Formula  Space group  Case  Functional  Remark  Result
C$_3$Hf$_2$Ti$_2$(100) surface  C2/m  outermost layer half a plane of C, subsurface Hf  r²SCAN  -  outer atoms move out from slab middle (C) -0.24 Å
Ag$_2$BiF$_8$Sr(-122) surface  P-1  outermost layer Ag2BiF8Sr, subsurface Ag2BiF8Sr  r²SCAN  -  surface energy 0.5 J/m2
Ca3(BO3)2  R-3c  Be on B's site  r²SCAN with HSE06 band edges  further charges may be stable  transition level above valence band (0/-1) 1.62 eV; transition level below conduction band (0/-1) 5.13 eV
Ga2SeS  P-3m1  (0001) surface, ending in Se over Ga  r²SCAN+rVV10  -  cleavage energy 16.5 meV/Å²; tensile surface stress averaged over directions 0.0 N/m
Ba$_2$F$_2$Mn$_2$OSe$_2$  I4/mmm  vacancy-mediated Ba self-diffusion, ion charge: 2, path: the easiest  HSE06 on a learned potential's paths  -  migration barrier 1.67 eV
Ba$_2$GePt  R3m  -  r²SCAN+rVV10  -  states at Fermi level with spin-orbit coupling 0.68 per eV per atom
Ga$_2$NiRu(001) surface  P4/mmm  outermost layer half a plane of Ga, subsurface NiRu  r²SCAN  -  work function 4.4 eV
AlGaO$_4$Zn(001) surface  Imma  outermost layer half a plane of Zn, subsurface Al$_2$O$_4$, from the bulk band edges  r²SCAN  -  electron affinity 2.9 eV